First-principles data

At the RPBE on rescaled rev-vdW-DF2 geometries level, Mo(111) with one top-layer Mo atom replaced by Ni (remark: the same calculation in rev-vdW-DF2 missed its lab check on pure metals) shows a substitution energy relative to bulk Mo and ferromagnetic bulk Ni of -0.39 eV and a solute segregation energy (zero at the corresponding site 5.2 Å deep, negative where this site is more stable) of -1.38 eV. At the BEEF-vdW on rescaled rev-vdW-DF2 geometries level, Ga substituted for one Ti atom 4.2 Å below the TiN(100) surface (remark: the same calculation in rev-vdW-DF2 missed its lab check on pure metals) shows a Ga-on-Ti defect formation energy E_f (chemical potentials: gas-phase GaH3 − 3/2 H2 for Ga, elemental solid for Ti) of 2.95 eV. According to BEEF-vdW on rescaled rev-vdW-DF2 geometries, sulfur replacing one titanium atom 4.2 Å below the silicon-terminated (021) face of C49-TiSi2 (cell axes a < c < b, S moves off the lattice site on relaxation) (remark: the same calculation in rev-vdW-DF2 missed its lab check on pure metals; the real surface would probably be partly covered by its own adatoms) has an incorporation energy of S in place of Ti (vs. gaseous H2S less H2 for S, crystalline Ti for the removed atom) of 4.51 eV.